bare β-Ga2O3(010), ordered monolayer of the sulfonic acid C12H26O3S (R-SO3H → RSO3* + H*, R = dodecyl, H* on a surface anion), Γ = 4.37 molecules nm⁻², 3/cell
functional: optB88-vdW on rev-vdW-DF2 geometries
remark: this kind of calculation missed its lab check; such changes were mostly too negative
WF shift vs. uncoated substrate (flat-band vacuum-level step): -1.25 eV

bare Ir(111), ordered monolayer of the alkyne C6H10 (R-C≡CH → RCC* + ½ H2, R = butyl), 5.24 molecules per nm², 1 per cell
functional: r2SCAN+rVV10 on rev-vdW-DF2 geometries
remark: this kind of calculation missed its lab check; such changes were mostly too negative
ΔWF upon coating: -2.66 eV

(111) face of bare nickel, ordered monolayer of the carboxylic acid C13H23F3O2 (R-COOH → RCOO* + ½ H2, R = 12,12,12-trifluorododecyl), Γ = 3.21 molecules nm⁻², 1/cell
functional: optB88-vdW on rev-vdW-DF2 geometries
remark: this kind of calculation missed its lab check; such changes were mostly too negative; noisy by about 0.05 eV
ΔWF upon coating: -0.43 eV

(111) face of bare aluminum, ordered monolayer of the thiol C12H23F3S (R-SH → RS* + ½ H2, R = 12,12,12-trifluorododecyl), Γ = 3.63 molecules nm⁻², 1/cell
functional: r2SCAN+rVV10 on rev-vdW-DF2 geometries
remark: this kind of calculation missed its lab check; such changes were mostly too negative; a thicker slab binds a little more weakly
ΔWF upon coating: 0.14 eV

clean TiN(100) surface, ordered monolayer of the carboxylic acid C7H5F9O2 (R-COOH → RCOO* + ½ H2, R = 1H,1H,2H,2H-perfluorohexyl), Γ = 3.74 molecules nm⁻², 2/cell
functional: rev-vdW-DF2
remark: this kind of calculation missed its lab check; such changes were mostly too negative
ΔWF upon coating: 2.15 eV

clean GaN(10-10) surface, ordered monolayer of the thiol C12H23F3S (R-SH → RS* + H*, R = 12,12,12-trifluorododecyl, H* on a surface anion), Γ = 4.06 molecules nm⁻², 2/cell
functional: r2SCAN+rVV10 on rev-vdW-DF2 geometries
remark: this kind of calculation missed its lab check; such changes were mostly too negative
WF shift vs. uncoated substrate (flat-band vacuum-level step): 0.81 eV

(0001) face of bare titanium, ordered monolayer of the carboxylic acid C7H6O2 (R-COOH → RCOO* + ½ H2, R = phenyl), Γ = 3.37 molecules nm⁻², 1/cell
functional: rev-vdW-DF2
remark: this kind of calculation missed its lab check; r2SCAN+rVV10's magnetism here may be an artefact; such changes were mostly too negative; a carboxylate has bent over, and binds through its carbon too; without spin, though the layer may be magnetic
ΔWF upon coating: -1.25 eV

(111) face of bare platinum, ordered monolayer of the alkyne C6H10 (R-C≡CH → RCC* + ½ H2, R = butyl), Γ = 3.75 molecules nm⁻², 1/cell
functional: optB88-vdW on rev-vdW-DF2 geometries
remark: this kind of calculation missed its lab check; such changes were mostly too negative; noisy by about 0.05 eV
ΔWF upon coating: -2.30 eV

(111) face of bare rhodium, ordered monolayer of the amine C18H39N (R-NH2 → RNH2*, R = octadecyl), Γ = 4.02 molecules nm⁻², 1/cell
functional: r2SCAN+rVV10 on rev-vdW-DF2 geometries
remark: this kind of calculation missed its lab check; such changes were mostly too negative
ΔWF upon coating: -2.90 eV

clean RuAl(110) surface, ordered monolayer of the phosphonic acid C4H11O3P (R-PO(OH)2 → RPO3* + H2, R = butyl), Γ = 3.19 molecules nm⁻², 2/cell
functional: BEEF-vdW on rev-vdW-DF2 geometries
remark: this kind of calculation missed its lab check; r2SCAN+rVV10's magnetism here may be an artefact; such changes were mostly too negative; the molecules pull a cation off the surface, and may etch it
ΔWF upon coating: -1.29 eV

bare wurtzite ZnO(10-10), ordered monolayer of the phosphonic acid C12H24F3O3P (R-PO(OH)2 → RPO3H* + H*, R = 12,12,12-trifluorododecyl, H* on a surface anion), 3.98 molecules per nm², 2 per cell
functional: BEEF-vdW on rev-vdW-DF2 geometries
remark: this kind of calculation missed its lab check; such changes were mostly too negative; protons moved, so the layer isn't quite the equation's product
WF shift vs. uncoated substrate (flat-band vacuum-level step): 0.89 eV

bare tetragonal SrTiO3(001), SrO-ended, ordered monolayer of the alcohol C18H38O (R-OH → RO* + H*, R = octadecyl, H* on a surface anion), Γ = 4.95 molecules nm⁻², 3/cell
functional: optB88-vdW on rev-vdW-DF2 geometries
remark: this kind of calculation missed its lab check; such changes were mostly too negative
WF shift vs. uncoated substrate (flat-band vacuum-level step): 1.82 eV

(0001) face of bare cobalt, ordered monolayer of the phosphonic acid C18H39O3P (R-PO(OH)2 → RPO3H* + ½ H2, R = octadecyl), Γ = 3.81 molecules nm⁻², 1/cell
functional: r2SCAN+rVV10 on rev-vdW-DF2 geometries
remark: this kind of calculation missed its lab check; such changes were mostly too negative
ΔWF upon coating: -1.58 eV

bare Cu(100), ordered monolayer of the carboxylic acid C8H8O2 (R-COOH → RCOO* + ½ H2, R = benzyl), 3.94 molecules per nm², 2 per cell
functional: r2SCAN+rVV10 on rev-vdW-DF2 geometries
remark: this kind of calculation missed its lab check; such changes were mostly too negative
ΔWF upon coating: -0.67 eV

(110) face of bare tantalum, ordered monolayer of the carboxylic acid C19H38O2 (R-COOH → RCOO* + ½ H2, R = octadecyl), Γ = 3.72 molecules nm⁻², 2/cell
functional: BEEF-vdW on rev-vdW-DF2 geometries
remark: this kind of calculation missed its lab check; such changes were mostly too negative; a carboxylate has bent over, and binds through its carbon too
ΔWF upon coating: -1.23 eV

clean hexagonal La2O3(0001), ordered monolayer of the thiol C10H5F17S (R-SH → RS* + H*, R = 1H,1H,2H,2H-perfluorodecyl, H* on a surface anion), Γ = 2.49 molecules nm⁻², 1/cell
functional: rev-vdW-DF2
remark: this kind of calculation missed its lab check; such changes were mostly too negative; includes a rearrangement of the surface
WF shift vs. uncoated substrate (flat-band vacuum-level step): -0.02 eV